Computed values

## Ruddlesden-Popper Sr5Ti4O13 with 1 Pb for Sr in 2 formula units, stress-free, space group P1, the ideal Ruddlesden-Popper cell's axes a ≤ b, single domain at 0 K and fixed strain
DFT-LDA results
remark: the same calculation in r2SCAN+rVV10 missed its lab check; the cell is polar, so this may be a frozen ferroelectric's response
secant permittivity along a between ±1 MV/cm: 160
a-axis polarisation induced by a field of 1 MV/cm in the less polarisable sense: 13.96 μC cm⁻²
Wst (1 MV/cm, E ∥ a, stiffer sense): 5.53 J/cm³
induced polarization along the a axis at 1 MV/cm for the softer field polarity: 14.28 μC cm⁻²
energy storage density at 1 MV/cm along the a axis, in the softer sense: 5.67 J/cm³

## perovskite BaTiO3 with 1 La for Ba and 1 Sc for Ti in 8 formula units, one quasi-random cell, stress-free, space group R3m, pseudocubic axes a ≤ b ≤ c, single domain at 0 K and fixed strain
DFT (PBEsol) results
remark: the same calculation in r2SCAN+rVV10 missed its lab check; the cell is polar, so this may be a frozen ferroelectric's response
large-signal εr (E ∥ c, ±1 MV/cm): 65.2
induced dipole moment per unit volume at 1 MV/cm along +c or −c, whichever is dielectrically stiffer: 4.56 μC cm⁻²
volumetric energy density stored at a c-axis bias of 1 MV/cm of the stiffer polarity: 2.19 J/cm³
P_ind (1 MV/cm, c axis, softer polarity): 6.81 μC cm⁻²
stored energy density at 1 MV/cm along c (softer field polarity): 3.80 J/cm³

## perovskite-type SrTiO3 in which barium replaces 4 of the strontium atoms in 8 formula units, one quasi-random cell, (111) film clamped to the lattice of SrRuO3, space group Cc, pseudocubic axes a ≤ b ≤ c, single domain at 0 K and fixed strain
DFT-LDA results
remark: the same calculation in r2SCAN+rVV10 missed its lab check; for one orientation of the dopants; seems to include a switch that may be irreversible; the cell is polar, so this may be a frozen ferroelectric's response; omits the quantum motion that keeps real SrTiO3 non-polar
ΔD/(ε0 ΔE) normal to the film between E = ±1 MV/cm: 303
out-of-plane induced polarization at 1 MV/cm (stiffer sense): 12.25 μC cm⁻²
electrostatic energy density stored at 1 MV/cm in the dielectrically stiffer direction along the film normal: 4.97 J/cm³

## perovskite SrHfO3:(La,K) with 1 La and 1 K on the Sr sublattice, 8 formula units, stress-free Pm cell, most stable ordering found, pseudocubic frame with a ≤ b ≤ c, single-domain state at 0 K, strain held fixed
DFT-LDA results
remark: not checked against measurements
dielectric constant along b between fields of ±1 MV/cm: 29.0
induced dipole moment per unit volume along b in a 1 MV/cm field: 2.48 μC cm⁻²
b-axis energy storage density (ESD) at 1 MV/cm: 1.24 J/cm³